[r2SCAN+rVV10] Fe3SnTe2 (space group P6_3/mmc): N(E) within ~0.4 eV of EF = 0.594 states/eV per atom, spin polarisation near the Fermi level = -35.14 %, largest local magnetic moment (spin contribution) = 2.923 Bohr magnetons, orbital magnetic moment of the most magnetic element = 0.088 Bohr magnetons
[TM] Mo2WCo5Ni4 (space group Pmm2), at 2 GPa: N(E) within ~0.4 eV of EF = 1.149 states/eV per atom
[DFT-PBEsol] NaLiAgF6 (space group P-31c) (remark: doubtful: the average over energy may be far from the value at the Fermi level itself, and can even change the other way): N(E) within ~0.4 eV of EF = 0.612 states/eV per atom
[DFT-r2SCAN] ZrCr6Ge6 (space group P6/mmm), -2.25% strain along [0001], no Poisson relaxation: N(E) within ~0.4 eV of EF = 0.733 states/eV per atom, energy difference ΔE with respect to the unstrained lattice = 10.04 meV atom⁻¹, axial stress under uniaxial loading (tensile positive) = -10.53 GPa